First-principles data

## AgAu18Al17S36 (P-3m1)
B3LYP results
remark: the magnetic order is undecided
max. atomic moment: 0.39 μB
μ_0M_s: 0.02 T